VPtSe2Te2 (P-3m1), in the unit cell of TaPtSe2Te2 by r2SCAN+rVV10 -> magnetic moment 0.2 μB per atom
CoPd (R-3m) by r2SCAN meta-GGA -> magnetic moment 1.1 μB per atom [experiment: CoPd (phase not stated): saturation moment per atom 1.16 μB]
CoMn (P3m1) by DFT (PBEsol) -> magnetic moment 0.6 μB per atom
TaMn2In intermetallic (P4/mmm), ferromagnetically ordered by PBEsol+SOC -> magnetic moment 0.7 μB per atom
lithium manganese chloride (Li2MnCl4) (I-42m), (001)-plane biaxial strain: +0.8% by HSE06 hybrid DFT -> magnetic moment 0.7 μB per atom
FeBi2 intermetallic (I4/mcm), 90-degree spiral spin configuration by DFT-LDA -> magnetic moment 0.0 μB per atom
thulium copper germanide (TmCuGe) (P6_3mc) by DFT (PBEsol) -> magnetic moment 0.5 μB per atom
manganese titanium vanadium sulfide (MnTiVS4) (Cm) by DFT (PBEsol) -> magnetic moment 0.4 μB per atom
copper chromium tin oxide (CuCr2SnO6) (R3) by r2SCAN meta-GGA -> magnetic moment 0.5 μB per atom
samarium platinum germanide (SmPtGe) (Cmcm) by HISS -> magnetic moment 0.0 μB per atom
MnSiN2 (R-3m) by vdW-DF-C09 (remark: not the ground state) -> magnetic moment 0.0 μB per atom
zinc manganese tin oxide (ZnMn2SnO6) (R3), ferromagnetically ordered by r2SCAN meta-GGA -> magnetic moment 0.8 μB per atom
ruthenium cobalt nickel germanide (RuCo2NiGe2) (P3m1), in the unit cell of RuCo2NiSi2 by r2SCAN meta-GGA -> magnetic moment 0.4 μB per atom
chromium zinc selenide (CrZn3Se4) (P-43m), opposite spins on successive (001) layers by HSE06 hybrid DFT -> magnetic moment 0.0 μB per atom
samarium iridium boride (SmIr3B) (Pm-3m) by r2SCAN meta-GGA -> magnetic moment 1.0 μB per atom
Ti3Cu4 intermetallic (I4/mmm), +0.75% [110] uniaxial strain by SOGGA -> magnetic moment 0.0 μB per atom